Relaxed structures from a DFT study of interstitial H near the interface of amorphous SiO2 on monolayer MoS2

They can include metastable forms and reference structures, such as a clean host or a free molecule. Learned potentials proposed many of the starting structures, and made any amorphous part.

A periodic cell (H9Mo16O86S32Si41, net moment 1 μB), relaxed in HSE06+D3(BJ):
184
Lattice="12.6898 0 0 0 10.9897 0 0 0 22.2049" pbc="T T T"
S 0.727 0.608 1.343
S 3.885 0.615 1.33
S 7.058 0.617 1.319
S 10.253 0.611 1.334
S 2.306 3.361 1.338
S 5.476 3.352 1.325
S 8.662 3.352 1.327
S 11.842 3.351 1.334
S 0.736 6.111 1.35
S 3.883 6.101 1.334
S 7.058 6.101 1.343
S 5.479 8.854 1.331
S 8.668 8.862 1.323
S 10.269 6.114 1.38
S 2.317 8.856 1.388
S 11.831 8.859 1.355
Mo 8.641 10.686 2.849
Mo 0.727 2.437 2.874
Mo 3.895 2.443 2.863
Mo 7.066 2.442 2.857
Mo 10.247 2.446 2.863
Mo 2.313 5.188 2.878
Mo 5.466 5.178 2.858
Mo 8.654 5.175 2.868
Mo 11.853 5.172 2.876
Mo 0.715 7.936 2.893
Mo 3.902 7.923 2.875
Mo 7.083 7.947 2.852
Mo 10.242 7.963 2.882
Mo 2.313 10.699 2.884
Mo 5.476 10.696 2.857
Mo 11.834 10.685 2.881
S 0.73 0.614 4.416
S 3.903 0.625 4.404
S 7.063 0.615 4.391
S 10.217 0.607 4.377
S 2.315 3.353 4.407
S 5.484 3.355 4.395
S 8.655 3.35 4.398
S 11.834 3.35 4.403
S 0.729 6.098 4.422
S 3.903 6.095 4.409
S 7.065 6.106 4.384
S 10.247 6.103 4.395
S 2.319 8.855 4.413
S 5.5 8.85 4.367
S 8.646 8.867 4.397
S 11.824 8.861 4.426
H 4.879 9.337 6.387
H 10.616 1.06 6.738
O 11.501 1.266 7.041
O 4.616 9.891 7.13
H 11.934 6.522 7.388
H 10.163 8.044 7.732
O 9.556 8.796 7.679
O 11.045 3.817 7.775
O 11.155 6.478 7.947
O 0.773 2.636 8.038
O 7.113 9.604 8.05
Si 11.837 2.439 8.074
Si 5.575 9.949 8.412
Si 10.904 5.091 8.768
Si 8.365 8.858 8.751
O 5.412 0.436 9.048
O 3.188 1.924 9.03
Si 1.63 2.131 9.325
O 7.978 7.388 9.298
O 9.405 5.178 9.351
O 5.132 8.862 9.525
O 11.464 2.016 9.617
O 5.548 2.96 9.623
O 6.701 5.177 9.641
Si 4.63 1.653 9.725
O 0.979 0.696 9.79
O 12.035 4.891 9.905
Si 8.089 5.932 9.933
O 8.745 9.701 10.074
O 4.153 5.031 10.419
O 11.217 10.533 10.429
Si 12.187 0.831 10.455
O 1.359 3.212 10.523
Si 5.6 4.334 10.454
O 1.688 5.798 10.569
Si 0.622 4.618 10.842
Si 4.491 8.781 10.981
Si 9.711 10.512 11.034
O 3.579 7.489 11.075
O 9.145 1.047 11.177
Si 3.143 5.973 11.232
O 4.439 1.447 11.321
O 3.522 10.038 11.277
O 8.176 5.874 11.552
O 12.475 1.188 12.017
O 5.907 4.165 12.048
O 10.61 5.766 12.125
O 5.676 8.751 12.098
Si 3.774 0.314 12.249
O 9.212 3.45 12.267
Si 8.67 1.936 12.441
O 0.213 4.74 12.424
O 7.05 1.945 12.54
Si 9.204 5.063 12.479
O 9.725 9.862 12.528
O 0.818 9.808 12.614
O 2.38 0.9 12.797
O 3.077 5.628 12.823
Si 0.851 0.412 12.945
O 12.58 7.364 12.87
Si 11.934 5.896 13.027
Si 6.117 3.078 13.214
O 4.768 10.794 13.429
Si 5.87 9.602 13.461
Si 0.748 8.52 13.579
O 7.35 10.194 13.593
O 9.174 1.111 13.764
Si 8.92 10.487 13.794
O 4.732 2.551 13.881
O 2.239 7.933 13.855
O 8.931 5.325 14.04
Si 2.771 6.436 14.185
O 0.406 0.64 14.473
O 6.939 3.663 14.495
O 11.458 5.77 14.574
O 5.662 8.646 14.734
O 4.152 6.509 15.036
O 0.097 9.049 14.98
O 1.612 5.743 15.102
Si 9.957 5.798 15.181
O 9.438 9.825 15.161
Si 4.133 2.622 15.386
O 2.89 3.615 15.418
O 9.351 7.223 15.64
Si 0.3 10.518 15.636
Si 4.914 7.706 15.791
O 3.634 1.179 15.893
Si 6.834 3.408 16.085
Si 1.848 4.563 16.185
Si 9.281 8.693 16.284
O 5.27 3.175 16.406
O 9.997 4.776 16.432
O 7.667 2.081 16.539
O 1.663 10.515 16.495
O 0.558 3.67 16.639
O 3.842 8.594 16.613
O 11.794 10.98 16.575
O 6.008 7.175 16.886
O 7.452 4.635 16.961
Si 2.707 0.602 17.076
O 7.884 8.962 17.093
O 10.51 8.707 17.312
Si 8.938 4.602 17.631
O 2.459 5.178 17.558
O 9.649 0.796 17.736
O 1.925 1.778 17.85
Si 6.721 8.197 17.932
Si 11.22 0.561 17.959
Si 8.426 1.808 17.954
Si 0.65 2.773 18.009
Si 3.922 9.205 18.108
O 3.645 10.796 18.121
O 12.007 1.927 18.327
O 9.076 3.221 18.439
O 0.035 8.172 18.621
O 5.498 9.066 18.568
O 9.258 5.792 18.669
Si 11.252 8.819 18.732
H 6.742 0.641 18.903
O 2.795 8.464 18.984
O 7.409 1.3 19.095
Si 2.108 4.978 19.144
O 11.379 10.396 19.098
O 0.99 3.788 19.222
O 7.506 7.591 19.23
Si 8.963 7.037 19.603
Si 1.362 7.933 19.553
O 1.51 6.34 19.741
O 10.223 8.018 19.749
O 3.428 4.628 20
H 3.733 3.723 20.051
O 0.97 8.717 20.89
O 8.756 6.429 21.174
H 1.588 8.788 21.629
H 7.9 6.347 21.689
H 9.512 6.322 21.862

A periodic cell (H9Mo16O86S32Si41, net moment 1 μB), relaxed in HSE06+D3(BJ):
184
Lattice="12.6898 0 0 0 10.9897 0 0 0 22.2049" pbc="T T T"
H 8.721 1.669 0.33
S 8.725 2.646 1.299
S 0.791 0.032 1.473
S 3.955 0.033 1.466
S 7.123 0.001 1.465
S 2.374 2.794 1.462
S 5.538 2.795 1.452
S 11.911 2.797 1.451
S 0.793 5.544 1.476
S 3.961 5.534 1.475
S 7.15 5.532 1.503
S 10.304 5.539 1.506
S 2.386 8.277 1.515
S 5.551 8.272 1.485
S 8.729 8.277 1.499
S 11.888 8.268 1.494
S 10.321 10.984 1.466
Mo 0.793 1.87 2.997
Mo 3.963 1.872 2.99
Mo 7.132 1.852 2.962
Mo 10.317 1.85 2.961
Mo 2.376 4.618 3.011
Mo 5.548 4.61 3.006
Mo 11.9 4.617 3.004
Mo 0.788 7.363 3.029
Mo 3.969 7.357 3.023
Mo 7.137 7.37 3.029
Mo 10.315 7.37 3.042
Mo 2.377 10.123 3.019
Mo 5.539 10.113 3.011
Mo 8.719 10.105 3.015
Mo 11.902 10.106 3.018
Mo 8.728 4.674 3.091
S 10.302 0.046 4.527
S 3.96 0.063 4.54
S 7.13 0.054 4.538
S 2.379 2.78 4.537
S 5.559 2.773 4.523
S 8.727 2.773 4.495
S 11.889 2.784 4.507
S 5.549 8.284 4.547
S 0.79 0.052 4.553
S 0.79 5.523 4.556
S 3.964 5.519 4.55
S 7.109 5.546 4.584
S 10.34 5.544 4.587
S 2.381 8.286 4.559
S 8.718 8.288 4.568
S 11.902 8.289 4.572
H 4.889 8.917 6.689
O 11.193 1.375 7.066
H 11.867 6.693 7.261
O 4.627 9.65 7.252
H 10.767 0.591 7.417
O 10.999 3.958 7.673
H 10.215 8.305 7.709
O 9.671 9.107 7.735
O 11.072 6.633 7.794
O 0.66 2.728 7.91
Si 11.72 2.555 8.024
O 7.184 9.839 8.002
Si 5.639 10.095 8.422
Si 10.856 5.252 8.641
Si 8.406 9.067 8.735
O 5.309 0.649 8.753
O 3.115 2.125 8.879
O 8.013 7.554 9.142
Si 1.558 2.311 9.204
O 9.357 5.313 9.226
Si 4.571 1.832 9.543
O 5.509 3.131 9.475
O 6.65 5.38 9.513
O 11.403 2.201 9.59
O 0.928 0.888 9.736
O 12.006 5.111 9.764
Si 8.06 6.101 9.808
O 5.438 9.215 9.755
O 8.728 9.836 10.115
Si 5.562 4.502 10.319
O 4.094 5.152 10.294
Si 12.151 1.034 10.435
O 1.306 3.43 10.366
O 1.667 6.015 10.441
O 11.191 10.726 10.411
Si 0.59 4.841 10.709
O 3.645 7.646 10.789
Si 4.523 8.943 11.035
Si 9.693 10.692 11.045
O 9.126 1.227 11.141
O 4.404 1.56 11.128
Si 3.136 6.17 11.082
O 3.486 10.154 11.281
O 8.15 6.053 11.424
O 5.889 4.349 11.905
O 12.453 1.431 11.975
O 10.584 5.966 12.004
Si 3.753 0.502 12.15
O 9.181 3.649 12.204
O 0.193 4.967 12.29
O 5.515 8.791 12.309
O 7.013 2.14 12.439
Si 8.633 2.136 12.388
Si 9.178 5.27 12.381
O 0.772 10.043 12.522
O 9.719 10.074 12.546
O 2.367 1.12 12.687
O 3.093 5.905 12.686
O 12.551 7.589 12.757
Si 0.841 0.639 12.883
Si 11.908 6.116 12.908
Si 6.094 3.292 13.102
O 4.772 0.073 13.335
Si 0.714 8.745 13.478
Si 5.801 9.823 13.527
O 7.312 10.353 13.542
O 9.102 1.323 13.728
O 2.218 8.178 13.723
O 4.699 2.78 13.754
Si 8.868 10.696 13.79
O 8.907 5.584 13.93
Si 2.781 6.694 14.062
O 0.413 0.858 14.413
O 6.923 3.888 14.368
O 11.44 5.982 14.454
O 4.165 6.794 14.905
O 5.55 9.058 14.912
O 0.078 9.264 14.888
O 1.63 5.978 14.97
Si 9.942 6.036 15.079
O 9.373 10.073 15.172
Si 4.115 2.847 15.269
O 2.853 3.817 15.281
O 9.367 7.469 15.538
Si 0.309 10.72 15.568
O 3.652 1.398 15.792
Si 4.845 7.934 15.821
Si 6.811 3.67 15.97
Si 1.845 4.794 16.057
O 5.241 3.446 16.269
O 9.974 5.001 16.315
Si 9.257 8.899 16.267
O 7.619 2.338 16.449
O 1.7 10.7 16.374
O 11.831 0.198 16.534
O 0.554 3.918 16.535
O 3.695 8.658 16.695
O 7.432 4.902 16.822
O 5.958 7.37 16.869
Si 2.718 0.809 16.967
O 7.861 9.121 17.081
O 10.514 8.936 17.258
O 2.485 5.413 17.417
Si 8.91 4.896 17.527
O 9.661 1.111 17.577
O 1.902 1.983 17.706
Si 8.419 2.087 17.845
Si 11.207 0.816 17.877
Si 0.659 3.006 17.898
Si 6.688 8.374 17.934
O 3.643 0.017 18.022
Si 3.865 9.408 18.12
O 12.013 2.174 18.245
O 9.029 3.511 18.344
O 9.222 6.123 18.498
O 5.449 9.262 18.536
O 12.668 8.492 18.697
Si 11.157 9.079 18.727
H 6.72 0.944 18.783
O 7.453 1.517 19.006
Si 2.128 5.229 18.997
O 11.273 10.676 19.047
O 1.031 4.021 19.102
O 2.73 8.791 19.086
O 7.435 7.779 19.235
O 1.473 6.563 19.611
Si 8.907 7.211 19.648
Si 1.305 8.167 19.581
O 10.119 8.296 19.709
O 3.508 4.868 19.754
H 3.537 4.923 20.709
O 0.955 8.779 21.027
O 8.837 6.558 21.113
H 8.041 6.103 21.392
H 1.622 8.713 21.717

A periodic cell (H17Mo32O172S64Si82, charge +1), relaxed in HSE06+D3(BJ):
367
Lattice="12.6898 10.9897 0 -12.6898 10.9897 0 0 0 22.2049" pbc="T T T"
S 2.33 3.049 1.45
S 3.91 5.791 1.444
S 5.508 8.546 1.446
S 8.693 8.562 1.439
S -8.771 11.283 1.445
S -5.596 11.276 1.434
S -2.411 11.269 1.437
S -7.183 14.025 1.429
S -4 14.018 1.421
S -0.817 14.02 1.426
S 2.349 14.034 1.447
S -5.598 16.785 1.423
S -2.406 16.795 1.433
S 0.777 16.788 1.44
S -0.83 3.05 1.462
S -5.587 5.774 1.472
S -2.403 5.784 1.476
S 0.75 5.795 1.466
S -7.173 8.53 1.452
S -3.992 8.532 1.45
S -0.836 8.527 1.468
S 2.349 8.537 1.497
S -11.935 11.29 1.458
S 0.76 11.276 1.453
S 3.924 11.29 1.454
S 7.094 11.299 1.45
S 10.279 11.294 1.451
S 5.52 14.036 1.46
S 8.693 14.035 1.463
S 3.937 16.775 1.457
S -0.828 19.536 1.456
S 2.358 19.528 1.492
Mo -2.414 2.127 2.998
Mo 0.756 2.128 2.995
Mo -3.994 4.869 3.006
Mo -0.826 4.876 3.008
Mo 2.341 4.875 2.995
Mo 5.507 4.87 2.96
Mo -8.753 7.61 2.998
Mo -5.577 7.619 2.984
Mo -2.418 7.619 3.004
Mo 0.751 7.62 3.01
Mo 3.937 7.611 2.993
Mo 7.11 7.625 2.963
Mo -10.348 10.38 2.999
Mo -7.18 10.374 2.981
Mo -4.009 10.364 2.973
Mo -0.83 10.366 2.991
Mo 2.345 10.38 3.003
Mo 5.513 10.377 2.989
Mo 8.682 10.374 2.978
Mo 11.859 10.371 2.993
Mo -8.764 13.119 2.974
Mo -5.589 13.115 2.963
Mo -2.414 13.113 2.964
Mo 0.759 13.114 2.978
Mo 3.93 13.12 2.989
Mo 7.104 13.119 2.998
Mo -4.003 15.856 2.951
Mo -0.818 15.861 2.954
Mo 2.345 15.864 2.989
Mo 5.513 15.859 3.002
Mo -2.418 18.623 2.979
Mo 0.75 18.609 2.993
S -0.825 3.044 4.527
S 2.349 3.04 4.527
S -5.584 5.792 4.534
S -2.416 5.789 4.546
S 0.76 5.788 4.546
S 3.942 5.777 4.523
S -7.16 8.533 4.505
S -4.009 8.544 4.526
S -0.835 8.543 4.543
S 2.351 8.539 4.537
S 5.535 8.526 4.5
S 8.682 8.538 4.511
S -11.936 11.289 4.537
S -8.759 11.303 4.519
S -5.591 11.291 4.512
S -2.434 11.283 4.498
S 0.752 11.294 4.531
S 3.932 11.299 4.53
S 7.101 11.284 4.529
S 10.258 11.273 4.514
S -7.17 14.034 4.504
S -3.999 14.033 4.497
S -0.83 14.042 4.49
S 2.339 14.03 4.525
S 5.514 14.028 4.537
S 8.693 14.027 4.542
S -5.582 16.772 4.489
S -2.417 16.769 4.487
S 0.745 16.769 4.519
S 3.926 16.773 4.537
S -0.838 19.525 4.529
S 2.342 19.527 4.531
H -7.873 9.054 6.622
H 4.841 9.001 6.67
O -1.416 1.385 7.049
O -1.394 12.39 7.031
O 4.623 9.749 7.229
O -8.089 9.789 7.201
H -1.935 11.661 7.338
H 10.76 11.633 7.371
H -0.697 6.757 7.485
H -0.693 17.752 7.493
O -1.67 3.959 7.698
H -2.487 8.291 7.712
O -3.05 9.079 7.711
O 9.658 9.089 7.729
O -1.668 14.96 7.691
H -2.469 19.29 7.73
O 0.691 2.741 7.948
O -1.568 6.637 7.868
O 0.697 13.749 7.947
O -1.566 17.633 7.87
Si -0.937 2.56 8.04
O -5.537 9.803 7.997
O 7.179 9.826 8.015
Si -0.93 13.563 8.031
Si -7.076 10.092 8.415
Si 5.636 10.099 8.431
Si -1.815 5.241 8.683
Si -4.302 9.049 8.729
Si 8.403 9.055 8.744
Si -1.817 16.236 8.683
O 5.347 11.633 8.829
O -7.342 11.62 8.853
O -9.557 13.087 8.916
O 3.132 13.091 8.926
Si 1.577 2.29 9.239
O -3.322 5.304 9.243
O -4.672 7.542 9.169
O 8.015 7.543 9.158
Si 1.575 13.284 9.24
O -3.325 16.298 9.242
O -6.025 5.369 9.538
O -7.173 14.118 9.501
O 5.508 14.127 9.505
O -6.029 16.36 9.535
O -1.282 2.172 9.593
Si -8.103 12.816 9.595
Si 4.589 12.817 9.594
O -1.281 13.171 9.581
O 0.935 0.864 9.747
O -7.345 9.12 9.671
O 5.395 9.154 9.713
O 0.93 11.855 9.732
O -0.678 5.063 9.813
Si -4.617 6.089 9.833
O -0.685 16.054 9.818
Si -4.622 17.083 9.827
O -3.979 9.844 10.093
O 8.731 9.821 10.124
O 4.108 5.164 10.307
Si -7.121 15.489 10.341
Si 5.568 15.498 10.345
O 4.113 16.177 10.313
Si -0.534 1.008 10.442
O 1.323 3.392 10.418
O -1.508 10.706 10.394
O 11.194 10.7 10.427
Si -0.54 11.998 10.425
O 1.315 14.379 10.425
O 1.664 5.98 10.472
O 1.659 16.965 10.475
Si 0.599 4.8 10.755
O 3.603 7.648 10.834
Si 0.592 15.789 10.759
O 3.569 18.653 10.869
Si -8.192 8.939 11.011
Si 4.513 8.931 11.025
Si -3.005 10.681 11.03
Si 3.133 6.155 11.105
Si 9.697 10.669 11.06
O -3.567 12.208 11.139
Si 3.124 17.15 11.116
O 9.13 12.194 11.164
O -8.281 12.586 11.188
O 4.428 12.561 11.183
O -9.186 10.187 11.258
O 3.505 10.166 11.269
O -4.524 6.033 11.448
O -4.53 17.034 11.444
O -6.803 15.332 11.931
O 5.885 15.332 11.934
O -0.234 1.4 11.986
O -2.091 5.941 12.035
O -0.24 12.379 11.972
O -2.101 16.939 12.038
O -3.495 3.625 12.224
O -7.146 8.813 12.246
Si -8.932 11.493 12.175
Si 3.76 11.482 12.173
O -3.506 14.622 12.212
O 0.203 4.929 12.336
O 5.529 8.787 12.285
O 0.191 15.922 12.34
Si -3.5 5.246 12.404
Si -4.053 13.109 12.393
Si 8.641 13.106 12.41
Si -3.509 16.24 12.397
O 0.787 10.01 12.533
O -2.975 10.053 12.527
O -5.673 13.119 12.461
O 7.021 13.12 12.467
O 0.784 21.005 12.547
O 9.718 10.046 12.562
O 3.103 5.872 12.708
O -10.324 12.089 12.722
O 2.366 12.089 12.696
O 3.087 16.852 12.716
O -0.121 7.553 12.783
O -0.131 18.549 12.784
Si -0.77 6.085 12.944
Si -11.85 11.603 12.901
Si 0.842 11.597 12.883
Si -0.778 17.082 12.943
Si -6.601 14.265 13.119
Si 6.095 14.269 13.123
O -7.921 11.035 13.355
O 4.759 11.025 13.367
Si 0.729 8.716 13.493
Si -6.877 9.8 13.502
Si 5.803 9.793 13.525
O -5.372 10.344 13.543
Si 0.723 19.707 13.5
O 7.309 10.335 13.555
O 2.234 8.151 13.746
O -3.574 12.291 13.726
O 9.107 12.286 13.75
Si -3.811 10.674 13.78
Si 8.866 10.672 13.801
O -7.99 13.746 13.779
O 4.707 13.744 13.781
O 2.223 19.137 13.755
O -3.776 5.549 13.954
O -3.787 16.536 13.951
Si 2.78 6.66 14.079
Si 2.774 17.647 14.086
O 0.4 0.83 14.431
O 0.419 11.819 14.416
O -5.783 14.867 14.395
O 6.913 14.874 14.394
O -1.247 5.961 14.489
O -1.259 16.963 14.49
O 4.157 6.749 14.94
O -7.12 8.988 14.861
O 5.576 8.994 14.9
O 0.092 9.236 14.902
O 4.152 17.738 14.939
O 0.077 20.222 14.909
O 1.618 5.947 14.976
O 1.612 16.933 14.985
Si -2.748 6.008 15.105
Si -2.76 16.995 15.098
O -3.299 10.043 15.155
O 9.356 10.037 15.19
O 2.869 3.807 15.319
Si -8.581 13.802 15.289
Si 4.119 13.811 15.292
O 2.858 14.781 15.308
O -3.334 7.44 15.558
Si 0.311 10.696 15.573
O -3.363 18.415 15.575
Si 0.286 21.683 15.582
Si -7.837 7.909 15.809
Si 4.848 7.901 15.825
O -9.074 12.356 15.797
O 3.652 12.363 15.815
Si -5.881 14.607 15.986
Si 6.814 14.635 15.991
Si 1.828 4.769 16.069
Si 1.831 15.749 16.069
O -2.721 4.978 16.346
Si -3.43 8.882 16.262
Si 9.241 8.866 16.279
O -7.444 14.361 16.308
O 5.245 14.399 16.305
O -2.721 15.967 16.347
O -11.036 10.691 16.428
O 1.693 10.682 16.4
O -5.034 13.291 16.435
O 7.637 13.303 16.447
O 0.541 3.876 16.53
O 11.777 11.131 16.532
O -0.865 11.166 16.528
O 0.544 14.863 16.541
O -8.971 8.677 16.67
O 3.72 8.655 16.7
O -5.264 4.869 16.863
O 5.956 7.34 16.893
O -6.731 7.356 16.871
O -5.269 15.838 16.865
Si -9.993 11.781 16.989
Si 2.716 11.776 16.987
O -4.83 9.125 17.064
O 7.864 9.088 17.135
O -2.178 8.916 17.259
O -2.202 19.85 17.292
O 2.438 5.398 17.437
O 2.459 16.371 17.433
Si -3.786 15.799 17.54
Si -3.781 4.862 17.558
O -3.037 12.021 17.608
O 9.631 12.036 17.634
O 1.913 1.982 17.741
O 1.913 12.954 17.738
Si -4.275 13.003 17.847
Si 0.64 2.979 17.9
Si -5.993 8.367 17.921
Si -1.478 11.755 17.886
Si 11.188 11.762 17.884
Si 8.404 13.046 17.86
Si 0.647 13.96 17.908
Si 6.666 8.351 17.95
O -9.058 10.996 18.04
O 3.651 10.987 18.042
Si -8.808 9.399 18.108
Si 3.861 9.387 18.135
O -0.686 2.124 18.234
O -0.687 13.125 18.25
O -3.657 3.467 18.361
O -3.659 14.425 18.362
O -3.471 6.074 18.547
O -7.225 9.268 18.523
O 5.446 9.227 18.578
O -3.463 16.995 18.581
O -0.017 8.419 18.673
Si -1.518 9.033 18.723
O -0.003 19.409 18.675
Si -1.49 20.025 18.72
H -5.864 11.729 18.814
H 6.694 11.89 18.756
Si 2.096 5.194 19.023
O -5.29 12.476 18.983
O 7.389 12.503 18.994
Si 2.117 16.177 19.019
O 0.987 3.998 19.109
O -9.938 8.751 19.064
O 2.726 8.762 19.086
O -1.375 10.626 19.051
O 11.29 10.621 19.053
O 1.008 14.98 19.114
O -5.243 7.775 19.218
O 7.44 7.733 19.266
Si 1.301 8.136 19.583
H 3.998 15.114 19.596
O 1.501 17.52 19.643
Si -3.762 18.205 19.554
Si 1.336 19.121 19.572
H 3.896 4.031 19.651
O 1.504 6.538 19.659
Si -3.784 7.198 19.66
O -2.556 8.263 19.711
O -2.527 19.21 19.737
O 3.435 4.842 19.861
O 3.452 15.851 19.867
O 0.924 8.788 21.002
O 0.947 19.773 20.988
O -3.891 6.591 21.142
O -3.921 17.509 21.132
H -4.709 6.171 21.416
H -4.768 17.342 21.61
H 1.587 8.775 21.7
H 1.604 19.771 21.692
H -3.173 17.31 21.768
